Computed values

formula; symmetry; case; functional; remark; result
K2NpSnSe4; P2/m, no. 10; -; r2SCAN+rVV10; -; mean atomic volume 30 Å^3/atom
Ba4Bi2P; C2/m, no. 12; -; r2SCAN+rVV10; -; magnetic moment per atom 0.0 μB per atom
Ag2FeNpO6; C2/m; -; r2SCAN+U; -; "number of 5f electrons per neptunium atom in filled states 3.5; barycentre of the filled part of the Np 5f band referenced to the valence band edge E_v -2.45 eV; number of 2p electrons per oxygen atom in filled states 4.7; barycentre of the filled part of the O 2p band referenced to the valence band edge E_v -2.96 eV"
Ti3VS8; R-3m, no. 166; -; r2SCAN+rVV10; -; heat of formation -1.4 eV per atom
Sr4ThN4; C2/m, no. 12; -; r²SCAN; -; "shortest Sr–N distance 2.51 Å; shortest Th–N distance 2.51 Å"
AgCu3Ni4O12; Im-3; -; r2SCAN+U; -; "site-resolved magnetic moment (Ag) -0.30 μ_B; site-resolved magnetic moment (Cu) 0.10 μ_B; site-resolved magnetic moment (Ni) 1.10 μ_B; site-resolved magnetic moment (O) -0.20 μ_B"
Nb5Mo4Ru; P4/mmm, no. 123; -; r²SCAN; -; "⟨q_Bader⟩(Nb) 0.70 e; ⟨q_Bader⟩(Mo) -0.58 e; ⟨q_Bader⟩(Ru) -1.20 e"
anti-Th3P4-type Tb4Bi3; -; -; r2SCAN+rVV10; 4f moments left out; "relative change in magnetic moment per unit volumetric strain, (dM/M)/(dV/V) 1.60; K 64.5 GPa"
MgIn4Sn; C2/c, no. 15; tin-119 Mössbauer spectra; r²SCAN; -; "δ_IS (Sn, rel. to CaSnO3 or SnO2) 2.59 mm/s; Mössbauer quadrupole splitting of tin 0.79 mm/s; V_zz(Sn) -9.25 ×10²¹ V/m²; η_Q(Sn) 0.43"
AuInGeS3; Cmcm; -; HSE06; -; calculated energy band gap 1.3 eV
Sr3Pt3Ga; C2/m, no. 12; -; r²SCAN; -; DOS at the Fermi level (SOC included) 0.37 per eV per atom
Ti6WIn; R-3m, no. 166; -; r²SCAN; -; "relative change in magnetic moment per unit volumetric strain, (dM/M)/(dV/V) 1.04; K 115 GPa"
Sr13Mg2; P-1, no. 2; -; r²SCAN; -; mean atomic volume 52 Å^3/atom
CaZnGe; P63/mmc; -; r²SCAN; -; mean atomic volume 22 Å^3/atom
Tl2Cr3Se6; C2/m, no. 12; -; r²SCAN; -; "mean Tl Bader volume 29.4 Å3; mean Cr Bader volume 10.8 Å3; mean Se Bader volume 28.8 Å3"
In8GaSn6; R-3, no. 148; -; r²SCAN; -; "V_zz(Ga) 4.81 ×10²¹ V/m²; η_Q(Ga) 0.00; absolute value of the nuclear quadrupole coupling constant of gallium 19.9 MHz; highest nuclear quadrupole resonance frequency of gallium 9.95 MHz; V_zz(Sn) 2.55 ×10²¹ V/m²; η_Q(Sn) 0.60"
KGaH2; Cmcm, no. 63; -; r²SCAN; -; "elastic shear modulus 13.0 GPa; Young modulus 32.5 GPa; Poisson's ratio σ 0.25; calculated density 2.56 g cm⁻³; K 20.0 GPa; universal anisotropy 2.6"
RbFeBP2O8(OH); P2_1/c, no. 14; -; r2SCAN+U shifted to the HSE06 gap; -; "long-wavelength refractive index 1.64; ion-clamped dielectric constant 2.67; index of refraction n for 589 nm light 1.66; long-wavelength birefringence 0.030; Δn(589 nm) 0.036; Abbe number 34"
AgBiCu2F8; I422, no. 97; -; r²SCAN; -; "electron density-of-states effective mass 14 m₀; N_c at 300 K 1.4e+21 per cm³; gap to the next-higher conduction band in the same spin channel 0.00 eV; density-of-states mass m_d* for holes 39 m₀; valence band effective density of states N_v at 300 K 6.1e+21 per cm³; VB1–VB2 splitting in the spin channel of the VBM 0.00 eV"
SrLaPd2; P2_1/m, no. 11; -; r²SCAN; -; "unscreened free-carrier plasma energy ħω_p 3.46 eV; lowest principal unscreened plasma frequency 3.18 eV; lowest-energy plasmon 9.92 eV; total solar absorptance of an opaque surface 49 %; luminous transmittance of a 10 nm thick film 34 %; width of the hyperbolic frequency range 0.00 eV"
Mg3PtZn; Pmmn, no. 59; -; r²SCAN; -; "ε_2 at 0.5 eV excluding the intraband (Drude) term 71; ε_2 at 0.75 eV excluding the intraband (Drude) term 35; ε_2 at 1 eV excluding the intraband (Drude) term 33; ε_2 at 1.25 eV excluding the intraband (Drude) term 26; ε_2 at 1.5 eV excluding the intraband (Drude) term 23; ε_2 at 2 eV excluding the intraband (Drude) term 13"
BaLuCuFeO5; P4mm, no. 99; -; r2SCAN+U; -; "number of 3d electrons per copper atom in filled states 9.2; barycentre of the filled part of the Cu 3d band referenced to the valence band edge E_v -3.79 eV; number of 3d electrons per iron atom in filled states 5.7; barycentre of the filled part of the Fe 3d band referenced to the valence band edge E_v -5.57 eV; number of 2p electrons per oxygen atom in filled states 5.2; barycentre of the filled part of the O 2p band referenced to the valence band edge E_v -2.80 eV"
ZrFeAl; Amm2, no. 38; -; r²SCAN; -; "number of 4d electrons per zirconium atom in filled states 3.1; centroid of the occupied Zr 4d PDOS (E_F = 0) -1.83 eV; number of 3d electrons per iron atom in filled states 6.7; centroid of the occupied Fe 3d PDOS (E_F = 0) -2.42 eV; number of 3p electrons per aluminum atom in filled states 2.5; centroid of the occupied Al 3p PDOS (E_F = 0) -3.01 eV"
TlSrTeBr; R3m, no. 160; -; r2SCAN+rVV10; -; "V_zz(Tl) -2.48 ×10²¹ V/m²; η_Q(Tl) 0.00; V_zz(Sr) 1.46 ×10²¹ V/m²; η_Q(Sr) 0.00; absolute value of the nuclear quadrupole coupling constant of strontium 10.7 MHz; highest nuclear quadrupole resonance frequency of strontium 1.79 MHz"
MoCrAl2B2; Amm2; -; r²SCAN; -; g(E_F) 0.24 per eV per atom
elpasolite Rb2KBiF6; -; -; r2SCAN + SOC; -; "spin splitting ΔE_VB 0.00 meV; valence-band spin-splitting coefficient α 0.00 eV Å; spin-splitting energy ΔE (CB) 0.00 meV; conduction-band spin-splitting coefficient α 0.00 eV Å"
MgTa2Pt9; P4/mmm, no. 123; -; r²SCAN; -; "⟨q_Bader⟩(Mg) 1.65 e; ⟨q_Bader⟩(Ta) 1.87 e; ⟨q_Bader⟩(Pt) -0.60 e"
La3Ru2Zn9; Immm, no. 71; -; r²SCAN; -; "colour parameter L* 83; CIELAB a* -1; b* coordinate in CIELAB colour space 6; C*_ab 6"
LaNi2PtB; Imma, no. 74; -; r²SCAN; -; "number of 5d electrons per platinum atom in filled states 8.8; centroid of the occupied Pt 5d PDOS (E_F = 0) -3.94 eV; number of 2p electrons per boron atom in filled states 2.7; centroid of the occupied B 2p PDOS (E_F = 0) -4.37 eV"
YbCu2Mo3O12; P2_1/m, no. 11; -; r2SCAN+U; -; "spectral position of the reflectivity minimum 560 nm; minimum reflectance of the dip 15 %"
Ca2Au3Al4Si2; Cmmm, no. 65; -; r²SCAN; -; "number of 5d electrons per gold atom in filled states 9.6; centroid of the occupied Au 5d PDOS (E_F = 0) -5.97 eV; number of 3p electrons per aluminum atom in filled states 2.4; centroid of the occupied Al 3p PDOS (E_F = 0) -3.69 eV; number of 3p electrons per silicon atom in filled states 3.4; centroid of the occupied Si 3p PDOS (E_F = 0) -3.32 eV"
Eu3Rh; Pnma, no. 62; -; r²SCAN; -; "worst-axis resistivity scaling figure of merit ρ_0 × λ 50.1 ×10⁻¹⁶ Ω m²; transport spin polarisation -37 %"